{"compound": "LaLuTa2O8", "space_group": "C2", "system": "Hf substituting for Ta (site 1 of 2), 1 in 4", "method": "DFT (r2SCAN)", "remark": "doubtful: it includes the strain energy of another functional's geometry", "substitution energy [eV]": 1.03}
{"compound": "La6In2CO", "space_group": "P4/mmm", "system": "Se incorporated on the O sublattice, site fraction 1/4", "method": "DFT (r2SCAN)", "remark": "doubtful: it includes the strain energy of another functional's geometry", "substitution energy [eV]": 3.27}
{"compound": "SnGe2SiO8", "space_group": "Imm2", "system": "Al incorporated on the Ge sublattice (site 1 of 2), site fraction 1/6", "method": "DFT (PBEsol)", "substitution energy [eV]": -2.05}
{"compound": "Ru2Al3", "space_group": "I4/mmm", "system": "In incorporated on the Al sublattice (next to 9 Al and 5 Ru), site fraction 1/27", "method": "r²SCAN+D3(BJ)", "substitution energy [eV]": 1.96}
{"compound": "rhombohedral antimony", "system": "Sn substitutional, site fraction 1/32", "method": "DFT (PBEsol)", "remark": "doubtful: it includes the strain energy of another functional's geometry", "substitution energy [eV]": -0.08}
{"compound": "Ge3Si", "space_group": "Pmn21", "system": "B incorporated on the Si sublattice, site fraction 1/8", "method": "PBE+D3(BJ)", "remark": "doubtful: it includes the strain energy of another functional's geometry", "substitution energy [eV]": 0.71}
{"compound": "InAlPSb", "space_group": "Pmm2", "system": "Ge incorporated on the P sublattice, site fraction 1/8", "method": "PET-OMat-S (machine-learned potential)", "substitution energy [eV]": 0.96}
{"compound": "kesterite copper zinc silicon selenide", "system": "Al incorporated on the Zn sublattice, site fraction 1/4", "method": "PBEsol+D3", "remark": "doubtful: it includes the strain energy of another functional's geometry", "substitution energy [eV]": 0.60}
{"compound": "WSSe", "space_group": "P-3m1", "system": "As incorporated on the S sublattice, at a (0001) biaxial strain of +1.5% (ordered structure's axes), site fraction 1/8", "method": "TPSS", "remark": "doubtful: it includes the strain energy of another functional's geometry", "substitution energy [eV]": 1.79}
{"compound": "Zr4C3N", "space_group": "R-3m", "system": "O incorporated on the N sublattice, site fraction 1/4", "method": "MACE-MPA-0 (machine-learned potential)", "substitution energy [eV]": -1.79}
{"compound": "Ga2Al2N3As", "space_group": "P3m1", "system": "Hg incorporated on the Al sublattice (next to 4 N), site fraction 1/8", "method": "SevenNet-l3i5 (machine-learned potential)", "substitution energy [eV]": 4.54}
{"compound": "stannite-type CZTSe", "system": "Br incorporated on the Se sublattice, site fraction 1/16", "method": "DFT (PBE)", "remark": "doubtful: it includes the strain energy of another functional's geometry", "substitution energy [eV]": 0.24}
{"compound": "Mo3InSe3", "space_group": "P63/m", "system": "Sb substituting for Mo, 1 in 12", "method": "DFT (PBE)", "remark": "doubtful", "substitution energy [eV]": 2.64}
{"compound": "HfZr3N4", "space_group": "Pm-3m", "system": "S incorporated on the N sublattice (next to 6 Zr), site fraction 1/32", "method": "DFT (r2SCAN)", "remark": "doubtful", "substitution energy [eV]": 2.57}
{"compound": "Ga3NPAs", "space_group": "P3m1", "system": "Si incorporated on the P sublattice, site fraction 1/4", "method": "AM05", "remark": "doubtful: it includes the strain energy of another functional's geometry", "substitution energy [eV]": 1.63}
{"compound": "GeSi11", "space_group": "P3m1", "system": "Al substituting for Ge, 1 in 4", "method": "DFT (LDA)", "substitution energy [eV]": 0.73}
{"compound": "MnBi2Se4", "space_group": "P-1", "system": "Pb incorporated on the Bi sublattice (7-fold site), site fraction 1/8", "method": "DFT (LDA)", "remark": "not the ground state; doubtful: it includes the strain energy of another functional's geometry", "substitution energy [eV]": -0.43}
{"compound": "MgAg2Al", "space_group": "Fm-3m", "system": "Pd substituting for Ag, 1 in 16", "method": "DFT (PBE)", "substitution energy [eV]": -1.47}
{"compound": "Ge3N4 (germanium nitride)", "space_group": "P31c", "system": "Al incorporated on the Ge sublattice (site 2 of 2), site fraction 1/12", "method": "PBE+D3(BJ)", "remark": "doubtful: it includes the strain energy of another functional's geometry", "substitution energy [eV]": -1.04}
{"compound": "CsRbSnI6", "space_group": "F-43m", "system": "Al incorporated on the Sn sublattice, site fraction 1/4", "method": "DFT (PBEsol)", "substitution energy [eV]": -0.35}
{"compound": "Heusler LiAg2Sn", "space_group": "Fm-3m", "system": "In incorporated on the Sn sublattice, site fraction 1/8", "method": "DFT (r2SCAN)", "substitution energy [eV]": -0.15}
{"compound": "TiMoSi2", "space_group": "Pmm2", "system": "Ge incorporated on the Si sublattice (next to 2 Mo, 6 Si and 4 Ti), site fraction 1/16", "method": "DFT (LDA)", "substitution energy [eV]": 0.25}
{"compound": "Hf2TiCN2", "space_group": "P3m1", "system": "B incorporated on the C sublattice, site fraction 1/4", "method": "DFT (PBE)", "remark": "doubtful: it includes the strain energy of another functional's geometry", "substitution energy [eV]": 0.75}
{"compound": "GaAlAs2", "space_group": "P3m1", "system": "Cd incorporated on the Ga sublattice (site 3 of 3), site fraction 1/9", "method": "DFT (PBE)", "remark": "doubtful: it includes the strain energy of another functional's geometry", "substitution energy [eV]": 1.11}